DFT results

| Formula | Symmetry | System | Functional | Remark | Result |
|---|---|---|---|---|---|
| wurtzite AlN(0001) capacitor with short-circuited Pt(111) electrodes | - | 8 cation planes thick, fcc Pt strained to fit the film, single domain, with 1/3 O added for each outermost cation at its top interface, polarized away from the top interface, planes counted from the interface that the polarization points away from | r2SCAN+rVV10 | not checked against measurements; an electrode reconstructed; an interface reacted | cation–anion polar displacement along the film normal in cation plane 7 0.59 Å; cation–anion polar displacement along the film normal in cation plane 8 0.63 Å |
| Bi_3 on clean NiAl(110) | - | minimum-energy configuration found, non-reacted with the surface | RPBE | the same calculation in r2SCAN+rVV10 missed its lab check | island binding energy per atom with respect to well-separated adatoms (> 0 if bound) 0.10 eV; adatom detachment energy (one atom, final state an isolated adatom) 0.10 eV; cohesive energy per atom of the adsorbed cluster, including its bonding to the surface, vs. free atoms (positive = bound) 2.81 eV |
| hexagonal La₂O₃ | - | Hf substitutional on La paired with an Y substitutional on La (HfLa–YLa), charge 0, spin 1/2, about C1 symmetry, nucleus: Hf with 6 O at 2.10 to 2.16 Å, part of the defect, 3.78 Å from the atom with the most spin | DD-PBE0 on HSE06 geometries | - | atomic spin population (Voronoi partitioning) 0.003 electrons |
| transition state for the protolysis reaction PtF₆ + CH₃CH(CH₃)OH → Pt(CH₃CH(CH₃)O)F₅ + HF in the gas phase | - | triplet pathway, step 2 of 2 | ωB97X-D3(BJ) | - | magnitude of ν_imag 114 cm^-1; sum of Hirshfeld charges on the atoms of the first reactant -0.27 e; net spin population (α − β) on the first reactant moiety 0.98 |
| α-cristobalite SiO₂(101) surface with 4.9 Si-CH₃ groups per nm² | - | F atom (in ClF, which has no bond to the surface; bonded to Cl) of reacted ClF3 (split into ClF (with no bond to the surface), CH3F (with CH3 from the slab, with no bond to the surface) and F (on Si)), at a coverage of 0.61/nm² | PBEsol ΔSCF on r2SCAN+rVV10 geometries | not checked against measurements; other products may be lower; less sure, as electrons probably drifted into a level that the hole pulls down | ΔBE F 1s vs. gaseous ClF₃ reference averaged over 3 F atoms bonded to Cl -1.20 eV |
| amorphous multicomponent oxide with In, Ga and Zn cations in a mole ratio of 5:1:6 | - | metal with a share of the trapped electrons at an O vacancy (charge 0) | r2SCAN ΔSCF | not checked against measurements; a learned potential made the glass; some sites may ionize in a larger cell; some sites include a lasting rearrangement of the glass | XPS binding-energy shift of In 3d from the indium average in the defect-free film (highest value among 26 sites where the probed atom is In) 0.16 eV; In 3d ΔBE spread (1σ over the 26 selected sites that are In) 0.26 eV; In 3d XPS binding-energy shift from the element's average in the defect-free film (mean over the 14 sites 3-fold coordinated by O) -0.32 eV; In 3d XPS binding-energy shift from the element's average in the defect-free film (mean over the 9 sites 4-fold coordinated by O) -0.31 eV; In 3d XPS binding-energy shift from the element's average in the defect-free film (mean over the 3 sites 5-fold coordinated by O) -0.16 eV; avg. ΔBE(Zn 2p) (9 Zn sites, vs. mean Zn BE of the defect-free film) 0.08 eV |
| zincblende GaAs | - | Sb interstitial migration, path: the lowest for long-range travel, charge +1 | r2SCAN meta-GGA | a rival form or path lies close; this method missed its lab check | migration barrier at a hydrostatic volumetric strain of -1.5% 0.885 eV; migration barrier at a hydrostatic volumetric strain of +1.5% 0.928 eV; activation energy for migration in the most favorable orientation, (001) biaxial strain of -2% 1.117 eV; activation energy for migration in the most favorable orientation, (001) biaxial strain of +2% 0.940 eV; E_m under [110] uniaxial stress at -1% strain (most favourable orientation) 0.906 eV; E_m under [110] uniaxial stress at +1% strain (most favourable orientation) 0.940 eV |
| Ge-Ge bond oxidation by aqueous H₂SO₅ in wet etching of germanium (modeled as a GeH₂(OH)-GeH₃ cluster) | - | 3 additional explicit water molecules, 1 M preassociated etchant, stepwise oxidation | ωB97M-V/SMD//B3LYP-D4 | this method missed its lab check; B3LYP-D4 and ωB97M-V disagree, so the saddle may be misplaced; probably too high, as this functional overestimates saddles with a long O-O bond; ωB97M-V's barriers for Ge and SiGe are far above those from measured etch rates | ΔG‡ component at 25 °C from the electronic energy in vacuum 129.3 kJ mol⁻¹; implicit solvation contribution to the free energy barrier at 25 °C -57.9 kJ mol⁻¹; zero-point correction to the Gibbs free energy barrier at 25 °C -3.1 kJ mol⁻¹; thermal enthalpy term in the activation free energy at 25 °C 3.3 kJ mol⁻¹; −TΔS‡ at 25 °C 44.7 kJ mol⁻¹ |
| alpha-Al₂O₃ | - | La substitutional on Al paired with Cu at an interstitial site (La_Al–Cuᵢ), charge +3, spin 1, about C1 symmetry, nucleus: O with 4 Al at 1.89 to 2.16 Å and 1 Cu at 1.93 Å, 1.93 Å from the atom with the most spin | PBEsol on HSE06 geometries | - | ¹⁷O isotropic hyperfine coupling constant -14.9 MHz; uniaxial hyperfine constant b of the oxygen-17 nucleus (A∥ = a + 2b) -13.5 MHz; ¹⁷O NQCC -2.90 MHz; atomic spin population (Voronoi partitioning) 0.151 electrons |
| Sn-O bond breaking in Sn(CH₃)₂(OH)-OSn(OH)₂CH₃ by aqueous HF₂⁻, as a cluster model of a tin-oxo resist | - | microsolvated by 3 extra waters, 1 mol/L etchant, metal binds the entering ligand first | ωB97M-V/SMD//B3LYP-D4 | this method missed its lab check; includes the metal's uptake of water; the metal may hold too few waters; forms with a further bridge, which can be much lower, were left out | free energy of the pre-reaction complex with respect to the isolated reactants at 25 °C 5.2 kJ mol⁻¹; first transition-state free energy with respect to infinitely separated reactants (tin–fluorine bond formation and hydrogen transfer, 25 °C) 12.0 kJ mol⁻¹; Gibbs free energy at 25 °C of intermediate Int1 (after the metal binds a new ligand other than water, before bond cleavage) referenced to the infinitely separated reactants -21.8 kJ mol⁻¹; relative free energy of the bond-intact second intermediate bearing a new non-aqua ligand on the metal (25 °C, sum of isolated reactants set to zero) -44.2 kJ mol⁻¹; Gibbs free energy of TS3 (2 H transfers) relative to the separated reactants at 25 °C -0.9 kJ mol⁻¹; third-intermediate free energy relative to infinitely separated reactants (non-water ligand added to the metal, bond still intact, T = 25 °C) -45.7 kJ mol⁻¹ |
| an As dangling bond (backed by two Ga and one In) with S in place of the As near the interface of Al2O3 on In0.5Ga0.5As(110) | - | 0.6 Å into the In0.5Ga0.5As from interface 1, the upper (110) face of In0.5Ga0.5As against Al2O3 | TASK | one site in one model; shallow levels aren't counted | thermodynamically stable charge state for all Fermi levels in the In₀.₅Ga₀.₅As gap 0.00 e |
| Hf substituting for Ta in amorphous Ir₄₅Ta₅₅ | - | sample mean, one value per site | r2SCAN meta-GGA | not checked against measurements; a learned potential made the glass; only 1 site gave a value; sites were chosen for an easy hop of the host's atom | binding energy to a neighboring Ta vacancy (positive = attractive) 0.69 eV; energy barrier for hopping into an adjacent Ta vacancy 0.11 eV |
| aqueous oxidation of the Ge-H bond of Ge(GeH3)3-H (a cluster model of germanium) by H2O2 with F⁻ | - | one-step oxidation by 1 molar preassociated etchant with 3 added explicit waters | B3LYP-D4/C-PCM | this method missed its lab check; B3LYP-D4 and ωB97M-V disagree, so the saddle may be misplaced; ωB97M-V's barriers for Ge and SiGe are far above those from measured etch rates | rise in G at 25 °C evaluated between the same two points as the ωB97M-V barrier 113.9 kJ mol⁻¹ |
| interstitial H near the interface of HfO₂/SiO₂ on Si(110) | - | 3.4 Å into Si, measured from interface 1, the upper (110) Si face in contact with SiO₂, 2 Si bonds (q = +1), 1 Si bonds (q = -1) | r2SCAN meta-GGA | one site in one model; its depth differs with its charge; the same calculation in HSE06 missed its lab check | effective correlation energy U (negative for negative-U behavior), charge state 0 0.12 eV |
| zincblende AlP | F4̄3m, no. 216 | B substitutional on P (BP), neutral charge state, spin magnetic moment 2 μ_B | HSE06 hybrid DFT | rough, as its electronic state depends on the k-points; rough, as an atom is too loosely held to be harmonic | on-site force constant of B along the softest direction 3.3 eV/Å²; middle eigenvalue of the on-site force-constant matrix of B 4.3 eV/Å²; on-site IFC of B (stiffest axis) 11.4 eV/Å² |
| a shorted capacitor of polar (Pca21) HfO2 (001) between Ti-ended TiN(111) electrodes | - | 8 cation planes thick, rock-salt TiN strained to fit the film, abrupt single-domain model, polarization counted from cubic fluorite, with 1/2 F added for each outermost cation at its top interface, at the top electrode | PBEsol on r2SCAN+rVV10 geometries | the same calculation in r2SCAN+rVV10 missed its lab check; includes any change in the interface's bonding | n-type Schottky barrier for P away from the electrode relative to P toward it 0.46 eV |
| 4H-SiC | P63mc | C on Si's site next to Ti on Si's site, 4H polytype, charge -1, spin 1/2, on the quasi-cubic site of Si and the quasi-cubic site of Si, about C1 symmetry, nucleus: Si with 4 C at 1.83 to 1.90 Å, 3.16 Å from the atom with the most spin | HSE06 hybrid DFT | the isotropic part lacks core polarization | smallest-magnitude principal value of the ²⁹Si hyperfine tensor -33.6 MHz; ²⁹Si hyperfine parameter A_2 (principal values ordered by magnitude) -33.9 MHz; largest-magnitude principal component of A(²⁹Si) -39.8 MHz |
| Hf₀.₅Zr₀.₅O₂:Cr (12.5 cat%) in the monoclinic P21/c phase with compensating V_O on 3.12% of sites | - | stress-free, Hf₁₄Zr₁₄Cr₄O₆₂ SQS supercell, one configuration | DFT (PBEsol) | not checked against measurements | total energy relative to the ferroelectric orthorhombic phase (Pca21) -58.6 meV per formula unit |
| monoclinic HfO₂ | - | W substitutional on Hf paired with an O-site vacancy (WHf–VO), 4-coordinate O site, mean O–Hf bond length 2.20 Å, spin-only moments 1 μB (charge +1) and 2 μB (charge 0) | HSE06 hybrid DFT | the host also self-traps holes; such barriers missed their lab check, and real ones can be far lower | Marcus activation energy for hole capture by the defect in charge state 0 2.48 eV |
| Mo(NH₃)(CO)₆* → Mo(NH₃)(CO)₅* + CO* on the Mo/N-terminated β-Mo₂N(001) surface | - | - | RPBE//rev-vdW-DF2 | this method puts whole depositions too far uphill | reaction energy E_rxn, non-interacting separate adsorbates -2.42 eV |
| diffusion of the pair of substitutional Zn and a vacancy on Al sites along the Σ5 (310)[001] symmetric tilt grain boundary in L12 Al3Sc | - | - | r2SCAN meta-GGA | not checked against measurements | segregation energy of the defect from the Al₃Sc lattice interior (negative = trapped at the boundary) -1.38 eV |
| monoclinic ZrO2 | P21/c | Si on Zr's site next to interstitial O, charge -1, spin 1/2, about C1 symmetry, nucleus: Zr with 8 O at 2.07 to 2.40 Å, 2.26 Å from the atom with the most spin | r2SCAN on HSE06 geometries | this charge is never the stable one | ⁹¹Zr quadrupole coupling constant C_Q 19.3 MHz; atomic spin population (Voronoi partitioning) -0.010 electrons |
| bare Si(111), with adatoms and rest atoms (2×2) | - | surface Si atom (bonded to 3 Si, and to Cl of the adsorbate; 0.2 Å above the adsorbate-free surface's top heavy atom) beside reacted HCl (split into Cl (on Si) and H (on Si)), at a coverage of 0.65/nm² | r2SCAN+rVV10 | the real surface's full reconstruction is left out; other products may be lower | silicon–silicon bond length 2.46 Å; silicon–chlorine bond distance to the adsorbate 2.07 Å |
| reaction Ru(hfac)2(CO)2* → Ru(CF3C(O)CC(CF3)O)(hfac)(CO)2* + H* on Ru(0001) precovered with 13.2 Al per nm² | - | 1.59 nm² cell, hfac: hexafluoroacetylacetonate | harmonic transition-state theory on rev-vdW-DF2 | this method missed its lab check on clean surfaces' barriers; the surface itself rearranges; an adsorbed state may be short-lived; the barrier may be too high, as the path starts above the reactants' lowest state; the layer rearranges into a higher form than its reference, and a lower one may exist; the search may have missed a lower arrangement of the layer; may be too fast, as any rise to the separated fragments isn't counted | log10(k_f/s⁻¹) at 200 °C -2.1; log10(k_f/s⁻¹) at 300 °C 0.5; log10(k_f/s⁻¹) at 400 °C 2.4 |
| CH2 adsorbed on Mo(110) precovered with 2.7 CH2CHCH2 per nm² | - | 1.12 nm² cell | optB88-vdW//rev-vdW-DF2 | the same calculation in rev-vdW-DF2 missed its lab check on clean surfaces | formation energy (reference species: CH₄(g), H₂(g)) 0.22 eV; change in adsorption energy relative to the clean surface (positive = weaker binding) -0.08 eV |
| amorphous multicomponent oxide with In, Ga and Zn cations in a mole ratio of 3:1:1 | - | O atom (bonded to 1 In and 3 Zn; 3.93 Å from the defect) at an O vacancy with one H 3.6 Å away (charge -1; as H on metal; the missing O was bonded to 2 In and 1 Zn; the metals nearest to the vacant site are In at 1.6 Å, In at 2.1 Å, In at 2.2 Å, Zn at 2.6 Å and Zn at 3.1 Å) | LAK on r2SCAN geometries | such values missed their lab check; a learned potential made the glass; it may ionize in a larger cell; metals trap two of the electrons, and in HSE06 such forms are almost never as stable as charge +1; the sign means little, as η is near 1 | C_Q(¹⁷O) 2.30 MHz |
| Hf | P6₃/mmc, no. 194 | vacancy-mediated migration of Cr, occupying the Hf lattice site, associated with a missing Hf atom | PBEsol on r2SCAN geometries | not checked against measurements | in-plane migration barrier, (001) plane 0.82 eV; E_m (3D), upper bound 0.86 eV; highest saddle-point energy for solute jumps, relative to the most stable solute–vacancy pair 0.82 eV; solute–vacancy binding energy (positive = attractive) -0.01 eV |
| BP (F-43m) at 3.12% Ge occupancy of the B site (1.3×10²¹ Ge atoms per cm³) | - | neutral dopants on a regular lattice, r2SCAN cell of the dopant-free crystal, SOC off | r2SCAN meta-GGA | the same calculation in HSE06 missed its lab check | E_F − E_VBM 1.601 eV; electron optical effective mass 0.412 m_e; bare plasma frequency ω_p 2.12 eV |
| amorphous In-Zn oxide (In:Zn = 1:2) | - | Zn atom (bonded to 5 O; 3.70 Å from the defect) at an O vacancy (charge +2; the missing O was bonded to 3 In and 1 Zn; nearest metals In at 2.2 Å, Zn at 2.2 Å, In at 2.5 Å, In at 2.5 Å and Zn at 3.2 Å) | r2SCAN meta-GGA | not checked against measurements; a learned potential made the glass; includes a lasting rearrangement of the glass; without the cell's charged background, about 0.2 eV higher per unit of positive charge; with the core hole its sign may differ | initial-state contribution to the Zn 1s binding energy shift from the average over Zn atoms in the defect-free film -0.12 eV; initial-state Zn 1s core-level shift (CLS) from the same atom's binding energy in the pristine structure 0.06 eV |
| dissociation of adsorbed cyclo[C(CC)CHCHCHCH] into cyclo[C(CC)CCHCHCH]* and H* on Al/Ru-terminated RuAl(110) | - | - | optB88-vdW//rev-vdW-DF2 | the same calculation in rev-vdW-DF2 missed its lab check | E_TS − E_IS, with the adsorbed reactant as initial state 0.63 eV |
| elementary step cyclo[CH₂CH₂CH₂CHCH₂CH₂CHCH]* → 1,5-COD* + H* over Pt(111) | - | cod: 1,5-cyclooctadiene | harmonic transition-state theory on rev-vdW-DF2 | this method missed its lab check on barriers | log10(k_f/s⁻¹) at 200 °C 5.6; log10(k_f/s⁻¹) at 300 °C 7.0; log10(k_f/s⁻¹) at 400 °C 8.1; lg(k_rev/s⁻¹) at 300 °C, site-normalised, unit coverages 5.6 |
| SiH₂Cl₂* dissociation to SiH₂Cl* and Cl* on CH₃-precovered (10.3 nm⁻²), Si-terminated C54-TiSi₂(111) | - | A = 1.36 nm² | rev-vdW-DF2 | this method missed its lab check on clean surfaces' barriers; the surface itself rearranges; the layer rearranges into a higher form than its reference, and a lower one may exist; an adsorbed state may be short-lived; the layer has a lower arrangement that the search missed; the layer rearranges into a lower form than its reference; may include a further rebuilding of the surface; the barrier may be too low, as DFT didn't follow the whole path | reverse activation barrier from the separately adsorbed products 1.37 eV |